First-principles data

At the HSE06 level, tetragonal (P42/nmc) Hf0.5Zr0.5O2 with S on 6.25% of the anion sites (no applied stress, one SQS realization with cell contents Hf₁₆Zr₁₆O₆₀S₄) (remark: not checked against measurements; the tetragonal cell is distorted, and is tetragonal only on average) shows a mean optical dielectric constant of 4.84. According to r2SCAN+rVV10, polar orthorhombic (Pca21) ZrO2 with V on 12.5% of the cation sites and compensating vacancies on 3.12% of the cation sites (stress-free, one quasi-random Zr27V4O64 cell) (remark: not checked against measurements) has a mean optical dielectric constant of 5.26. According to PBEsol, the polar Pca2₁ phase of HfO₂ with 6.25 cat.% Yb and compensating vacancies on 1.56% of O sites (no applied stress, one SQS realization with cell contents Hf₃₀Yb₂O₆₃) (remark: not checked against measurements) has a mean optical dielectric constant of 5.07. According to r²SCAN, monoclinic (P21/c) Hf0.5Zr0.5O2 with Sc on 12.5% of the cation sites and Ta on 12.5% of the cation sites (stress-free, one quasi-random Hf12Zr12Sc4Ta4O64 cell) (remark: not checked against measurements) has a mean optical dielectric constant of 4.79. At the r2SCAN+rVV10 level, 6.25 cat.% Al-doped HfO₂ in the m-phase (P21/c) with 1.56% of its O sites vacant for charge balance and the dopants progressively filling adjoining cation layers perpendicular to the b direction of the ferroelectric cell (no external stress, supercell composition Hf₃₀Al₂O₆₃) (remark: not checked against measurements) shows a mean optical dielectric constant of 4.47. According to r²SCAN, Ce-doped monoclinic ZrO₂ (P21/c) with 12.5% of the cations substituted and the dopants clustered on neighboring sites (no external stress, supercell composition Zr₂₈Ce₄O₆₄) (remark: not checked against measurements) has a mean optical dielectric constant of 5.06. According to PBEsol, ZrO₂ in the tetragonal P42/nmc phase with 18.8% tin substitution on the cation sublattice (no applied stress, one SQS realization with cell contents Zr₂₆Sn₆O₆₄) (remark: not checked against measurements) has a mean optical dielectric constant of 5.45. According to r²SCAN, monoclinic P21/c ZrO₂ co-doped with Mg (3.12%) and Ta (6.25%) on the cation sublattice (no applied stress, one SQS realization with cell contents Zr₂₉Ta₂MgO₆₄) (remark: not checked against measurements) has a mean optical dielectric constant of 4.85. According to LDA, monoclinic P21/c HfO₂ co-doped with Sc (3.12%) and Nb (3.12%) on the cation sublattice (no applied stress, one SQS realization with cell contents Hf₃₀ScNbO₆₄) (remark: not checked against measurements) has a mean optical dielectric constant of 5.05. At the LDA level, tetragonal (P42/nmc) ZrO2 with Sc on 3.12% of the cation sites and Cl on 1.56% of the anion sites (stress-free, one quasi-random Zr31ScO63Cl cell) (remark: not checked against measurements) shows a mean optical dielectric constant of 5.56. According to LDA, monoclinic (P21/c) ZrO2 with La on 6.25% of the cation sites, Ge on 3.12% of the cation sites and compensating vacancies on 1.56% of the O sites (stress-free, one quasi-random Zr29La2GeO63 cell) (remark: not checked against measurements) has a mean optical dielectric constant of 5.21. At the r²SCAN level, tetragonal (P42/nmc) HfO2 with C on 3.12% of the cation sites (stress-free, one quasi-random Hf31CO64 cell) (remark: not checked against measurements; the tetragonal cell is distorted, and is tetragonal only on average) shows a mean optical dielectric constant of 4.62. At the LDA level, gadolinium- and cerium-doped Pca2_1 ZrO₂ with the two dopants on 6.25% and 3.12% of the cation sites respectively and 1.56% of the O sites vacant for charge compensation (no applied stress, one SQS realization with cell contents Zr₂₉Gd₂CeO₆₃) (remark: not checked against measurements) shows a mean optical dielectric constant of 5.50. At the r2SCAN+rVV10 level, Lu-doped, O-deficient tetragonal ZrO₂ (P42/nmc) with Lu on 6.25% of cation sites and compensating vacancies on 1.56% of O sites (ε_xx = ε_yy = 0% referred to the polar phase's (001) plane, this phase's own lowest-energy orientation, one SQS realization, Zr₃₀Lu₂O₆₃) (remark: not checked against measurements) shows a mean optical dielectric constant of 5.01. At the HSE06 level, Pca2₁ ZrO₂ with Lu on 6.25% and Ta on 6.25% of the cation sites (no applied stress, one SQS realization with cell contents Zr₂₈Lu₂Ta₂O₆₄) (remark: not checked against measurements) shows a mean optical dielectric constant of 4.67. According to r²SCAN, tetragonal (P42/nmc) ZrO2 with Sc on 6.25% of the cation sites and compensating vacancies on 1.56% of the O sites (clamped to the polar phase's (111) plane at +1% biaxial strain, in its own lowest orientation, one quasi-random Zr30Sc2O63 cell) (remark: not checked against measurements) has a mean optical dielectric constant of 5.00.